HSE06 on r2SCAN geometries predicts that β-Ga2O3 (space group C2/m) doped with 3.2×10²¹ cm⁻³ Bi (8.33% substitution on the Ga sublattice) (dopants: neutral and periodic, site neighbors: 6 O, lattice: undoped r2SCAN, SOC: off) (remark: not checked against measurements) has a theoretical band center of the Bi s-derived in-gap state above the valence band edge of 1.63 eV, a theoretical lower edge of the Bi s gap level relative to the VBM of 1.48 eV, a theoretical upper band edge of the Bi s-derived gap state, measured from the VBM of 1.73 eV, a filling of the Bi s level in the gap of 100 % and a share on Bi of the Bi s level in the gap of 30 %.